compound & symmetry & functional & G-modulus [GPa] & Young's modulus [GPa] \\
\hline
Mn2Ni2SbTe & F-43m & r2SCAN & 53 & 136 \\
Pt2MnAl & I4/mmm & r2SCAN & 79 & 208 \\
B1 ThAs & - & r2SCAN+rVV10 & 51.6 & 134 \\
rhombohedral Sr$_{4}$Ru$_{2}$WO$_{12}$ & R$\bar{3}$, rhombohedral & r2SCAN & 50 & 132 \\
La3Ti4N8 & I4/mmm & r2SCAN & 75 & 197 \\
trigonal CsFe$_{3}$Mo$_{2}$O$_{11}$ & P321, trigonal & r2SCAN+U & 18 & 45 \\
tetragonal Ge$_{2}$IrO$_{6}$ & P4$_{2}$/mnm, tetragonal & r2SCAN & 118 & 307 \\
tetragonal ZnSnSb$_{2}$ & P$\bar{4}$m2, tetragonal & r2SCAN+rVV10 & 27 & 68 \\
SrCu2(BO3)2 & I-42m & r2SCAN+U & 34 & 90 \\